DFT results

| Compound | Symmetry | Method | G0W0 ionization potential [eV] | Electron affinity from one-shot GW [eV] |
|---|---|---|---|---|
| Mg<sub>3</sub>SeTe<sub>2</sub>(100) surface | Cmc2<sub>1</sub>, orthorhombic | G0W0 from r2SCAN, with the vacuum from r2SCAN | 7.44 | 3.28 |